DFT results

- FePt4 [I4/m]: PBEsol polycrystalline shear wave velocity 2.125 km s⁻¹, Debye temperature (elastic) 291.9 K
- Ca5Mg [P-62m]: HISS+SOC (remark: doubtful: the average over energy may be far from the value at the Fermi level itself, and can even change the other way) DOS within ~0.2 eV of E_F 0.663 states/eV per atom